Computed values

gas-phase dissociative ionization e⁻ + LaH(iPr)2 → LaH(iPr) + iPr⁺ + 2 e⁻ / PBE0-D3(BJ)//ωB97X-D3(BJ) (remark: not checked against measurements) / thermochemical threshold energy at 0 K 9.78 eV
gas-phase dissociative ionization e⁻ + BCl2(dmp) → BCl(dmp)⁺ + Cl + 2 e⁻, dmp: 3-dimethylaminopropyl / CCSD(T)//ωB97X-D3(BJ) (remark: not checked against measurements) / thermochemical threshold energy at 0 K 9.68 eV
the gas-phase dissociative electron attachment e⁻ + Se(NEt2)(OH) → Se(OH)⁻ + NEt2 / r2SCAN-D4//ωB97X-D3(BJ) (remark: not checked against measurements) / thermochemical threshold energy at 0 K 0.36 eV
gas-phase ion-pair formation e⁻ + YH(OiPr)2 → YH(OiPr)⁺ + OiPr⁻ + e⁻ / ωB97M-V//ωB97X-D3(BJ) (remark: not checked against measurements) / thermochemical threshold energy at 0 K 8.90 eV